As measured, undoped PbO (α-PbO litharge, tetragonal, P4/nmm) has a band gap of 1.92 eV. Calculations on a Bi dopant on a Pb site (Bi_Pb) in lead(II) oxide (space group #87) (1/12 substitution) with HSE06 yield a computed largest spacing between adjacent energy levels near the Fermi level of 1.846 eV and a computed HOMO-LUMO gap of 0.000 eV.